Ta₂Ir₃Pt₃B₂ (P4mm, #99) by GGA-PBEsol (remark: doubtful: it includes the strain energy of another functional's geometry) → ΔHf -0.24 eV/atom
Mn3CdZn2 (Cmmm) by MACE-MPA-0 (machine-learned potential) (remark: without LO-TO splitting) → ω_max(Γ) 223 cm⁻¹
VNb₃P₄ (Pmm2, #25) by LDA (remark: doubtful) → density of states within about 0.2 eV of the Fermi energy 0.291 states/eV per atom
FeSe, nanosheet, both in-plane lattice constants changed by -1.6% by PET-OMat-S (machine-learned potential) → strain energy Es 4.345 meV per atom, average in-plane stress σ2D (+ tensile, − compressive) -1.336 N/m
ZrNbCN (R3m, #160), biaxial ε∥ = -1%, (0001) plane by GGA-PBEsol → cell parameter a 3.154 Å, c 15.78 Å, ρ 7.700 g/cc, average nearest-neighbour interatomic distance 2.223 Å, smallest first-neighbour distance of zirconium 2.260 Å, maximum first-shell Zr–neighbour separation r_max 2.288 Å
PbTiO₃ (R3m, #160) by PBEsol0 → calculated smallest direct gap 4.110 eV
TaHfN2 (P3m1) by GGA-PBEsol → volume 13.6 Å³ per atom
Ga2S3 (P-3m1) by PBE0 → calculated smallest direct gap 2.176 eV; vs experimental value: Ga2S3 (Cc): band gap 3.2 eV